Computed values

DFT (PBEsol) run on rhombohedral Pt2Cu (space group R-3m), (0001)-oriented surface, slab thickness = 13.2 Å finished: WF = 5.76 eV
DSH run on GaAl5P3As3 (space group Pmm2), neutral Al vacancy (site 1 of 5), 24-atom cell finished: computed largest energy gap near the Fermi level = 1.092 eV, computed electronic gap between occupied and empty levels = 0.000 eV